transition-state theory on r²SCAN+rVV10 predicts that the reaction O-H* + Hf(NEtMe)4 → O-Hf(NEtMe)3* + HNEtMe (Hf(NEtMe)4 = tetrakis(ethylmethylamido)hafnium) on dried a-SiO2 with strained, exposed Si sites and 1.4 free OH/nm² (1.45 nm² cell, gas at 10 Pa) (remark: this method missed its lab check on sticking probabilities; no saddle was found; one patch of a glass that a learned potential made; the path is probably at a poor site; the slab has a lower form; with estimated vibrations) has a log10 of the net turnover frequency in s⁻¹ at 150 °C, neglecting competing reactions of -4.9, a log10 of the net turnover frequency in s⁻¹ at 250 °C, neglecting competing reactions of -1.0, a log10 of the net turnover frequency in s⁻¹ at 350 °C, neglecting competing reactions of 1.5 and a log10 of the net turnover frequency in s⁻¹ at 450 °C, neglecting competing reactions of 3.1.
transition-state theory on rev-vdW-DF2//r²SCAN+rVV10 gives the reaction [C4H9S]* + AlMe3 → Me* + [C4H9S]AlMe2* (AlMe3 = trimethylaluminium) at a full inhibitor layer of butanethiol (bound by BuSH → C4H9S* + ½ H2; 5.7 per nm²), less one molecule per cell, on clean Ru(0001) surface (1.57 nm² cell, gas at 10 Pa) (remark: not checked against measurements; from a constrained structure, not a true saddle; the product can fall back, so it assumes a further step that takes 1 s; the separated products may be too high; the top may be a constrained point on the way into the layer; with estimated vibrations) a log10 of the net turnover frequency in s⁻¹ at 150 °C, neglecting competing reactions of -4.9, a log10 of the net turnover frequency in s⁻¹ at 250 °C, neglecting competing reactions of -6.7 and a log10 of the net turnover frequency in s⁻¹ at 350 °C, neglecting competing reactions of -7.9.
transition-state theory on optB88-vdW//r²SCAN+rVV10 predicts that the reaction [C3H4F3S]* + MoO2Cl2 → Cl* + [C3H4F3S]MoO2Cl at a full inhibitor layer of CF3C2H4SH (bound by CF3C2H4SH + OH* → C3H4SF3* + H2O; 2.7 per nm²), less one molecule per cell, on amorphous Al2O3 with 7.2 OH per nm² (1.11 nm² cell, gas at 10 Pa) (remark: not checked against measurements; an unconfirmed saddle; one patch of a glass that a learned potential made; other bonds change too; the slab has a lower form; with estimated vibrations) has a log10 of the net turnover frequency in s⁻¹ at 250 °C, neglecting competing reactions of 4.2, a log10 of the net turnover frequency in s⁻¹ at 400 °C, neglecting competing reactions of 4.1 and a log10 of the net turnover frequency in s⁻¹ at 550 °C, neglecting competing reactions of 4.1.
transition-state theory on HSE06-D3(BJ)//r²SCAN+rVV10 predicts that the reaction N-H* + HfCp2Me2 → N-Hf(C5H5)2Me* + CH4 (HfCp2Me2 = bis(cyclopentadienyl)dimethylhafnium) at a full inhibitor layer of acetylacetone (enol) (bound by Hacac + NH2* → C5H7O2* + NH3; 3.4 per nm²), less one molecule per cell, on a-Si3N4 with an areal density of 4.3 per nm² for NH2 and 4.3 per nm² for NH (1.16 nm² cell, gas at 10 Pa) (remark: not checked against measurements; its edge-sharing tetrahedra may be unusually reactive; one patch of a glass that a learned potential made; the slab has a lower form; with estimated vibrations) has a log10 of the net turnover frequency in s⁻¹ at 150 °C, neglecting competing reactions of -27.5, a log10 of the net turnover frequency in s⁻¹ at 250 °C, neglecting competing reactions of -22.8 and a log10 of the net turnover frequency in s⁻¹ at 350 °C, neglecting competing reactions of -19.6.
transition-state theory on r²SCAN+rVV10 predicts that the reaction Hf(NMe2)4 → C8H23HfN4* + H* (by C-H scission; Hf(NMe2)4 = tetrakis(dimethylamido)hafnium) at a full inhibitor layer of butylamine (bound by BuNH2 → C4H10N* + ½ H2; 6.1 per nm²) on clean Cu(111) surface (1.48 nm² cell, gas at 10 Pa) (remark: not checked against measurements; a surface atom is drawn up, over an unknown barrier; from a constrained structure, not a true saddle; the final products' energy is unknown; with estimated vibrations) has a log10 of the net turnover frequency in s⁻¹ at 150 °C, neglecting competing reactions of -51.8, a log10 of the net turnover frequency in s⁻¹ at 250 °C, neglecting competing reactions of -42.9 and a log10 of the net turnover frequency in s⁻¹ at 350 °C, neglecting competing reactions of -36.9.
transition-state theory on ωB97M-V//r²SCAN+rVV10 predicts that the reaction O-H* + Hf(MeCp)2Me(OMe) → O-Hf(MeCp)2(OMe)* + CH4 (Hf(MeCp)2Me(OMe) = methoxo(methyl)bis(methylcyclopentadienyl)hafnium) on amorphous HfO2 with 6.7 OH per 100 Å² of surface (1.19 nm² cell, gas at 10 Pa) (remark: r2SCAN+rVV10 missed its lab check on sticking probabilities; a lower path may exist; one patch of a glass that a learned potential made; with estimated vibrations) has a log10 of the net turnover frequency in s⁻¹ at 150 °C, neglecting competing reactions of -2.2, a log10 of the net turnover frequency in s⁻¹ at 250 °C, neglecting competing reactions of -0.2, a log10 of the net turnover frequency in s⁻¹ at 350 °C, neglecting competing reactions of -0.7 and a log10 of the net turnover frequency in s⁻¹ at 450 °C, neglecting competing reactions of -1.3.
transition-state theory on r²SCAN+rVV10 gives the reaction [C4H3N]H* + Hf(NMe2)4 → [C4H3N]Hf(NMe2)3* + HNMe2 (Hf(NMe2)4 = tetrakis(dimethylamido)hafnium) at a full inhibitor layer of pyrrole (bound by pyrrole → C4H4N* + ½ H2; 4.7 per nm²) on bare W(110) (1.48 nm² cell, gas at 10 Pa) (remark: not checked against measurements; an unconfirmed saddle; with estimated vibrations) a log10 of the net turnover frequency in s⁻¹ at 150 °C, neglecting competing reactions of -6.9, a log10 of the net turnover frequency in s⁻¹ at 250 °C, neglecting competing reactions of -6.9 and a log10 of the net turnover frequency in s⁻¹ at 350 °C, neglecting competing reactions of -6.8.